Calculated properties

When gaseous PbMe4⁺ (doublet, cation of: tetramethyllead) is calculated with ωB97X-D3(BJ), the shortest distance from the central lead atom to a ligand carbon atom is 2.175 Å, the max. central atom-ligand distance d(Pb-C) is 2.659 Å, the smallest C–Pb–C bond angle is 94 degrees and the widest C–Pb–C angle is 120 degrees.